Co6B in P4/nbm
functional: r2SCAN
cell volume per atom: 9.9 A^3/atom

RuS2 in Pnnm
functional: r2SCAN+rVV10
mass density: 6.00 g/cm3
cohesive energy per atom: 4.98 eV per atom
observed: RuS2 (Pa-3): cohesive energy 4.88 eV per atom; RuS2 (phase not stated): density 6.14 g/cm³ (powder, black precipitate from aqueous solution)

ScAl2N3 in P3m1
functional: r2SCAN
formation energy from the elements: -1.73 eV per atom

Ta19Ir18Cu3 in P4/nmm
functional: r2SCAN
mass density: 18.90 g/cm3
E_hull (compound itself excluded from the hull): 22 meV atom⁻¹
cohesive energy per atom: 7.85 eV per atom
density of states at the Fermi level: 0.67 per eV per atom

Y2Mn2O5 in C2/m
functional: r2SCAN+U
formation energy from the elements: -2.99 eV per atom

La2CuSiN4 in P-1, non-spin-polarized
functional: r2SCAN
formation energy from the elements: -1.14 eV per atom

Y2CoSnO6 in P31m
functional: r2SCAN+U+rVV10
formation energy from the elements: -2.70 eV per atom

WSiO3 in Pmma
functional: r2SCAN+U
cell volume per atom: 13.3 A^3/atom

CmSI in Pmmn
functional: PBEsol with spin-orbit coupling, self-consistent
MAE per unit volume K from self-consistent PBEsol calculations: 1.52 MJ/m³
self-consistent PBEsol magnetocrystalline anisotropy energy per magnetic atom: 1.016 meV

RuCuZn2 in Fm-3m
functional: r2SCAN
net spin moment: 0.00 Bohr magnetons per atom

Sn4Si in P2/m
functional: r2SCAN
cell volume per atom: 32.1 A^3/atom

ScCrF6 in Fm-3m
functional: r2SCAN+U
formation energy from the elements: -3.65 eV per atom

MnZrO3 in Ibca
functional: r2SCAN+U
formation energy from the elements: -3.06 eV per atom

stannite Cu2CdGeTe4
functional: r2SCAN+rVV10
net spin moment: 0.00 Bohr magnetons per atom

Mn3Te4 in P-43m
functional: r2SCAN
net spin moment: 1.86 Bohr magnetons per atom

ZrMoO5 in P-1
functional: r2SCAN+rVV10
formation energy from the elements: -2.79 eV per atom